Calculated properties

With PBEsol, we obtain for Mn3PdAs [P-4m2, no. 115] a mass density of 6.480 g cm⁻³, a mean nearest-neighbour distance of 2.420 angstrom, a lattice constant a of 3.994 angstrom, a unit-cell edge length c of 5.562 angstrom and a ⟨d⟩ from the Pd site to its 8 NNs of 2.672 angstrom.
With HSE06, we obtain for Mn3Co4Sn [I4/mmm] (remark: doubtful) a formation energy from the elements of -0.1 eV atom⁻¹.
Calculations on Mg2CdTe2Se [Cmc2_1, no. 36] with PBEsol yield an atomic volume of 31 Å³/atom.
With PBEsol, we obtain for La2Ni8AlSi [Immm, no. 71] a N(E) within ~0.4 eV of EF of 0.594 states/eV per atom, an isotropic shear modulus μ (Hill approximation) of 59.50 GPa, an isotropic Young's modulus in the Voigt–Reuss–Hill (VRH) scheme of 157.1 GPa, a Poisson's ratio νH in the Hill approximation of 0.320, a longitudinal sound velocity vl (polycrystalline) of 5.346 km/s and a transverse sound velocity vt of the polycrystalline aggregate of 2.748 km/s.
Calculations on delafossite AgAlO2 [R-3m, no. 166] (under biaxial strain of +1% in the (0001) plane) with PET-OMat-S+D3(BJ) (machine-learned potential) yield a strain-induced change in total energy of 2.422 meV per atom and a half-trace of the in-plane stress tensor (compression negative) of 3.428 GPa.
Calculations on CsLuO2 [P6_3/mmc, no. 194] with PBEsol yield a hole conductivity effective mass (directional harmonic mean) of 1.067 m_e, an isotropic shear modulus μ (Hill approximation) of 48.38 GPa, an isotropic Young's modulus in the Voigt–Reuss–Hill (VRH) scheme of 123.6 GPa, a single-crystal elastic constant C11 of 202.6 GPa and a single-crystal elastic constant C12 of 57.95 GPa.
Calculations on ordered Hg0.5Cd0.5S0.5Te0.5 [P3m1, no. 156] with PBEsol+D3(BJ) yield a formation energy from the elements of -0.3 eV atom⁻¹.
Calculations on NaAg2TlCl6 [R3] with PET-OMat-S (machine-learned potential) yield an atomic volume of 26 Å³/atom.